Computed values

Task: estimate the GGA-PBE result for SnPbHf<sub>2</sub>O<sub>6</sub> [Amm2, #38].
Answer: hole mass (harmonic mean over directions) 0.586 m_e

Q: What does LDA give for GeSnBr<sub>2</sub>I<sub>2</sub> [R3m, #160]?
A: The hole mass (harmonic mean over directions) is 0.778 m_e.

Q: What does rev-vdW-DF2 give for MgGeO<sub>2</sub> [P4mm, #99] (remark: doubtful)?
A: The hole mass (harmonic mean over directions) is 1.648 m_e.

Q: What does r2SCAN+rVV10 give for ScGaAl2N4 [Cm]?
A: The hole mass (harmonic mean over directions) is 2.141 m_e.

Q: What does GGA-PBE give for Y<sub>3</sub>Sc<sub>2</sub>InN<sub>6</sub> [P3m1, #156]?
A: The hole mass (harmonic mean over directions) is 0.439 m_e.

Task: estimate the RPBE result for SnGeSi<sub>4</sub>O<sub>12</sub> [C2, #5] (-2.4% equibiaxial strain in (001)) (remark: doubtful).
Answer: hole mass (harmonic mean over directions) 4.103 m_e

Q: What does LDA give for GaAl<sub>2</sub>NP<sub>2</sub> [Imm2, #44]?
A: The hole mass (harmonic mean over directions) is 0.522 m_e.

Q: What does r²SCAN give for TaVNb<sub>2</sub>O<sub>10</sub> [Cm, #8] (pressurized to 10 GPa)?
A: The hole mass (harmonic mean over directions) is 1.754 m_e.

Task: estimate the revPBE+D3(BJ) result for Li<sub>4</sub>NH (lithium nitride hydride) [I4<sub>1</sub>/a, #88] ((100)-plane biaxial strain: +2%, cell clamped out of plane).
Answer: hole mass (harmonic mean over directions) 2.573 m_e

Q: What does r²SCAN give for PbTi<sub>2</sub>SnO<sub>6</sub> [P4mm, #99] ((110)-plane biaxial strain: +1.5%, cell clamped out of plane)?
A: The hole mass (harmonic mean over directions) is 0.559 m_e, the energy relative to the unstrained cell is 2.711 meV/atom and the mean in-plane stress, positive in tension is 2.561 GPa.

Q: What does PW91 give for Mg<sub>2</sub>CdZnSe<sub>4</sub> [P3m1, #156]?
A: The hole mass (harmonic mean over directions) is 0.398 m_e.

Task: estimate the r²SCAN result for InAlN<sub>2</sub> [Pna2<sub>1</sub>, #33] (uniaxial strain ∥ [010]: -1%).
Answer: hole mass (harmonic mean over directions) 0.722 m_e, energy relative to the unstrained cell 0.993 meV/atom and uniaxial stress, positive in tension -2.350 GPa

Task: estimate the LAK result for Na<sub>2</sub>ZrMoO<sub>6</sub> [R3, #146] (remark: doubtful).
Answer: hole mass (harmonic mean over directions) 3.734 m_e

Q: What does GGA-PBEsol give for a sheet of SnTe?
A: The hole mass (harmonic mean over directions) is 0.280 m_e.

Q: What does GGA-PBE give for ZrTiO4 [C2/m] (+1.6% uniaxial strain along [010])?
A: The hole mass (harmonic mean over directions) is 2.738 m_e.

Task: estimate the GGA-PBE result for Os4GeSi3 [R3].
Answer: hole mass (harmonic mean over directions) 1.219 m_e

Q: What does r²SCAN give for Li<sub>2</sub>GaInO<sub>4</sub> [C2/m, #12] (remark: doubtful)?
A: The hole mass (harmonic mean over directions) is 1.301 m_e.

Q: What does GFN1-xTB (tight binding) give for WMo<sub>3</sub>Se<sub>8</sub> [Imm2, #44] ((010)-plane biaxial strain: +1.6%, cell clamped out of plane) (remark: doubtful)?
A: The hole mass (harmonic mean over directions) is 1.692 m_e.

Task: estimate the GGA-PBE result for SnO<sub>2</sub> (tin(IV) oxide) [P4<sub>2</sub>/nmc, #137] (remark: doubtful).
Answer: hole mass (harmonic mean over directions) 1.087 m_e

Q: What does GGA-PBEsol give for GeSi<sub>5</sub>N<sub>8</sub> [Pm, #6]?
A: The hole mass (harmonic mean over directions) is 1.068 m_e.

Task: estimate the GGA-PBEsol result for PdZnP4 [Pc] (-3% uniaxial strain along [001], other dimensions held).
Answer: hole mass (harmonic mean over directions) 0.541 m_e, energy relative to the unstrained cell 9.016 meV/atom and uniaxial stress, positive in tension -5.766 GPa

Q: What does GGA-PBEsol give for pyrite-type HAlO<sub>2</sub>?
A: The hole mass (harmonic mean over directions) is 1.078 m_e.

Q: What does LDA give for 3C-germanium carbide (+3% equibiaxial strain in (001))?
A: The hole mass (harmonic mean over directions) is 0.336 m_e, the energy relative to the unstrained cell is 23.45 meV/atom and the mean in-plane stress, positive in tension is 10.13 GPa.

Q: What does GGA-PBE give for CdInAlO<sub>4</sub> [Imma, #74] (+1.2% equibiaxial strain in (001))?
A: The hole mass (harmonic mean over directions) is 1.345 m_e, the energy relative to the unstrained cell is 1.573 meV/atom and the mean in-plane stress, positive in tension is 1.802 GPa.

Task: estimate the GGA-PBE result for Ga2Al2Sb3As [Cm] (remark: doubtful: the gap is so narrow that the bands may be inverted).
Answer: hole mass (harmonic mean over directions) 0.068 m_e

Task: estimate the GGA-PBE result for HfZrGe2O8 [I-4] (remark: doubtful).
Answer: hole mass (harmonic mean over directions) 2.130 m_e

Task: estimate the rVV10 result for WSeTe [Cm, #8] (+0.8% equibiaxial strain in (001)).
Answer: hole mass (harmonic mean over directions) 1.201 m_e, energy relative to the unstrained cell 0.954 meV/atom and mean in-plane stress, positive in tension 0.772 GPa

Q: What does GGA-PBE give for KLiTaNbO<sub>6</sub> [R3, #146]?
A: The hole mass (harmonic mean over directions) is 1.594 m_e.

Q: What does vdW-DF2 give for NaAgLi<sub>2</sub>H<sub>8</sub>N<sub>4</sub> [C2, #5] (uniaxial strain ∥ [001]: +3.6%, transverse dimensions constant)?
A: The hole mass (harmonic mean over directions) is 1.742 m_e.

Task: estimate the GGA-PBE result for Pb<sub>2</sub>InNbO<sub>6</sub> (PIN) [Pmm2, #25].
Answer: hole mass (harmonic mean over directions) 0.690 m_e

Q: What does LAK give for MgGeN2 [P3m1] (remark: doubtful)?
A: The hole mass (harmonic mean over directions) is 0.737 m_e.

Task: estimate the AM05 result for SiO2 [P6222] (+1% uniaxial strain along [1-100]) (remark: doubtful).
Answer: hole mass (harmonic mean over directions) 2.474 m_e